Compound, Space group, System, Theory, Remark, Result
RuAl, Pm-3m, "vacancy-mediated migration of Ta, starting from Ta on Ru's site and a vacancy of Ru, whose lowest pair has Ta moved to Al's site, rich limits set by the pure elements or spontaneous vacancies, ignoring other compounds", RPBE on r2SCAN geometries, the same calculation in r2SCAN missed its lab check; an upper bound; diffusion in real samples may be far faster, activation energy for diffusion including vacancy formation in the ruthenium-rich limit 3.53 eV; activation energy for diffusion including vacancy formation in the aluminum-rich limit 2.26 eV
MoP, P-6m2, "vacancy-mediated migration of Nb, on Mo's site, paired with a vacancy of Mo, rich limits set by the pure elements or spontaneous vacancies, ignoring other compounds", PBEsol on r2SCAN geometries, the same calculation in r2SCAN missed its lab check; a structure wasn't relaxed in its final electronic state; diffusion in real samples may be far faster, activation energy for diffusion including vacancy formation in the molybdenum-rich limit 6.60 eV; activation energy for diffusion including vacancy formation in the phosphorus-rich limit 5.08 eV
NbAl3, I4/mmm, "vacancy-mediated migration of Sc, on Al's site, paired with a vacancy of Al, rich limits set by the pure elements or spontaneous vacancies, ignoring other compounds", r2SCAN meta-GGA, this method missed its lab check; diffusion in real samples may be far faster, activation energy for diffusion including vacancy formation in the niobium-rich limit 3.12 eV; activation energy for diffusion including vacancy formation in the aluminum-rich limit 3.76 eV
OsAl, Pm-3m, "vacancy-mediated migration of In, on Os's site, paired with a vacancy of Os, rich limits set by the pure elements or spontaneous vacancies, ignoring other compounds", optB86b-vdW on r2SCAN geometries, the same calculation in r2SCAN missed its lab check; an upper bound; diffusion in real samples may be far faster, activation energy for diffusion including vacancy formation in the osmium-rich limit 4.08 eV; activation energy for diffusion including vacancy formation in the aluminum-rich limit 3.34 eV